When Ag3Pd3InSb in Imm2 is calculated with r²SCAN, the volume is 17.5 Å³/atom.
We ran GGA-PBEsol on InAlGaNAs2 in P1 and found that its volume is 19.7 Å³/atom.
We ran r²SCAN+D3(BJ) on H3SeBr in R3m (remark: doubtful: it relaxed to a cell whose proportions differ from the given one's by over 8%) and found that its volume is 16.0 Å³/atom.
We ran r²SCAN+D3(BJ) on LaPtI in P-3m1 and found that its volume is 32.4 Å³/atom.
We ran GGA-PBEsol on Zr2PtGe2 in P4/mbm and found that its volume is 17.4 Å³/atom.
When Ta2Ge in I4/mcm is calculated with GGA-PBEsol, the volume is 16.5 Å³/atom.
When Mg2Zn4S5Te in Cm is calculated with MACE-MPA-0 (machine-learned potential), the volume is 22.7 Å³/atom.
When Be2GeSiAsP3 in P1 is calculated with r²SCAN, the volume is 17.6 Å³/atom.
We ran GGA-PBEsol on KAgC2 in P4/mmm and found that its volume is 23.1 Å³/atom.
We ran PET-OMAD-S (machine-learned potential) on Sc4Sb4SeS3 in I4mm and found that its volume is 21.4 Å³/atom.
When Hf3Co2Cu2Au in Ama2 is calculated with r²SCAN, the volume is 15.7 Å³/atom.
When BaTl2MoWO8 in R3m is calculated with GGA-PBEsol, the volume is 17.7 Å³/atom.